First-principles data

When ScBi2AlO6 (R3) is calculated with RPBE, the effective mass of electrons is 0.57 m0.